Al3Ru6Ta2Ti [No. 164], neutral vacant Ta site (Va(Ta)), 36-atom cell / r2SCAN / density of states within about 0.4 eV of the Fermi level: 0.615 states/eV per atom
AgAlCuTi (110) [No. 99], 4.0 Å film / PET-OMAD-S (machine-learned potential) / surface energy: 1.65 J/m2
Sr5Pd2Sn [Fmmm], neutral Sn interstitial, 32-atom cell / rev-vdW-DF2 (remark: doubtful: a label or description may not fit the structure that was computed) / density of states within about 0.4 eV of the Fermi level: 0.540 states/eV per atom
Al5V4 [No. 139] / PBEsol+DMFT / largest lasting moment of a d shell in the paramagnet: 0.243 μB / largest instantaneous moment of a d shell: 1.905 μB / mass enhancement of the quasiparticles: 1.283
Mg2In9Ga [P4/mmm], Sn substituting for In (site 1 of 4), 5.56% Sn / PBEsol / density of states within about 0.4 eV of the Fermi level: 0.430 states/eV per atom
D022 titanium trialuminide, Zr atom occupying an Al lattice site (Zr(Al)) (site 1 of 2), 1 in 27 / r2SCAN / density of states within about 0.4 eV of the Fermi level: 0.447 states/eV per atom
B4Nb2Sc (010) [No. 71], 8.4 Å film / r2SCAN / surface energy: 3.87 J/m2
ordered Cd0.75Zn0.25O [No. 31], P atom occupying an O lattice site (P(O)) (site 2 of 3), 1 in 16 / r2SCAN / net spin moment of the cell: 1 μB / largest spin moment on one atom: 0.352 μB
Ni2Sc2Si (100) [No. 71], 5.8 Å film / HSE06 / work function: 4.00 eV
β-gallium(II) sulfide [No. 194], I atom occupying a S lattice site (I(S)), 1 in 16 / r²SCAN+D3(BJ) / lattice constant a: 3.606 Å / mean distance from the doped site to its 3 nearest neighbours: 2.812 Å / change in volume per atom: 2.874 %
Sr2TaNbO6 [P4/mmm] / r2SCAN / density of states within about 0.4 eV of the Fermi level: 0.245 states/eV per atom
GeHf4N2P [No. 187] / r2SCAN / density of states within about 0.4 eV of the Fermi level: 0.314 states/eV per atom
IrMgZn2 (100) [No. 139], 7.6 Å film / HISS+SOC (remark: doubtful: it includes the strain energy of another functional's geometry) / surface energy: 1.60 J/m2
AlMg4Pt5 [No. 123], neutral Mg on the Pt site (Mg(Pt)) (site 1 of 3), 40-atom cell, from the pure elements / HSE06 (remark: doubtful: it includes the strain energy of another functional's geometry) / formation energy: 1.87 eV
Pb4S2SeTe (10-10) [No. 166], 5.0 Å film / HSE12 / computed band gap: 1.64 eV
Al2Mo2Ti, (100) film, about 10 Å thick (on the ordered crystal's own axes), with Ge for the outermost Al / PBEsol / work function: 4.49 eV
Li4BaSrO4 [C2/m] / PBEsol (remark: doubtful) / volume: 12.7 Å³/atom
HfMoN6Zr4 [No. 6] / r2SCAN (remark: doubtful: the cell and its end members may not have kept one structure) / energy of mixing from HfZr2N3 and MoZr2N3 in the P21/m structure: 2.961 meV/atom
CsGeS5Ta [No. 2] / LDA / computed band gap: 0.98 eV; vs lab value: CsGeS5Ta (triclinic): band gap = 1.99 eV
MnPt2Ta [No. 123] / PBEsol / largest spin moment on one atom: 2.392 μB
CuSe3TlZr [No. 63] / PBEsol / volume: 22.8 Å³/atom
AlPdTiZn (110) [No. 216], 8.7 Å film / HSE06 / work function: 4.54 eV
Sc3GeTe2 [Fddd], (001) surface, 12.0 Å film / HISS (remark: doubtful: it includes the strain energy of another functional's geometry) / surface energy: 1.46 J/m2
AlInMn6Sn4Zr [No. 187] / PET-OMat-S (machine-learned potential) / elastic constant C44: 55.33 GPa / highest zone-centre vibration of the computed cell: 324.3 cm⁻¹ / energy of mixing from ZrMn6AlSn5 and ZrMn6AlIn5 in the P-6m2 structure: -9.329 meV/atom / Poisson's ratio (Hill average): 0.191 / longitudinal speed of sound in a polycrystal: 4.692 km/s / transverse speed of sound in a polycrystal: 2.901 km/s